DFT results

SevenNet-l3i5 (machine-learned potential) run on silver gold manganese arsenide AgAuMn2As2 (P-4m2, #115) finished: second-order elastic constant C11 = 99.22 GPa, second-order elastic constant C12 = 125.3 GPa, second-order elastic constant C13 = 67.37 GPa, second-order elastic constant C33 = 82.64 GPa, second-order elastic constant C44 = 2.02 GPa
PW91 run on barium strontium zirconium oxide Ba2SrZr3O9 (Cmmm, #65) (remark: doubtful: it includes the strain energy of another functional's geometry) finished: ΔHf = -3.34 eV per atom
DFT-PBEsol run on Cu2InAlO4 (P-3m1), +0.8% biaxial strain in the (0001) plane finished: electron effective mass m* = 0.53 m_e
PBE+D4 run on ordered Rb0.5Na0.5LiO (Pmn2_1, #31), +1.2% uniaxial strain along [001] finished: hole effective mass (harmonic mean over directions) = 1.891 m_e
MACE-MPA-0 (machine-learned potential) run on intermetallic Fe5Rh4Co (P4/m, #83) finished: ΔHf = -0.05 eV per atom
DFT-PBEsol run on hafnium cobalt nickel silicide HfCoNi2Si4 (Pm, #6), at 10 GPa finished: DOS within ~0.2 eV of EF = 0.477 states/eV per atom
DFT-PBE run on ZrSi3O8 (C2/m, #12) finished: computed bandgap = 3.01 eV
GFN1-xTB (tight binding) run on ordered Si0.5Sn0.5 (R-3m, #166) finished: second-order elastic constant C44 = 21.05 GPa
DFT-PBE run on erbium nickel phosphide ErNiP (P6_3/mmc, #194) finished: ΔHf = -1.23 eV per atom
DFT-PBE run on Li2AgAuPd2O4 (Pmm2, #25), +2% biaxial strain in the (100) plane finished: lattice constant a = 2.972 Å, length of lattice vector b = 4.531 Å, c = 19.64 Å, density = 7.479 g/cm^3, average distance from each atom to its closest neighbor = 2.072 Å, minimum first-shell coordination distance d_min of Ag = 2.287 Å
DFT-r2SCAN run on NaCl-type SnTe finished: computed bandgap = 0.17 eV [experimental value: band gap 0.18 eV (NaCl type, 300 K)]
HSEsol run on ordered PbZr0.5Ti0.5O3 (P4/mmm, #123) finished: computed minimum direct band gap = 2.826 eV